1. AgMgSc [I4mm]: r²SCAN average interband ε₂ between 800 and 2500 nm 24
2. Fe3YGe2 [P63/mmc]: r²SCAN resistivity × MFP, worst axis 42.7 ×10⁻¹⁶ Ω m²